## Ir-site Zn at the [11̄0] symmetric tilt Σ3 (112) grain boundary in CsCl-type IrAl, one solute atom per 0.88 nm²
r2SCAN results
remark: not checked against measurements
minimum segregation energy over all sites, relative to a substitutional site in bulk IrAl (negative if bound): -0.87 eV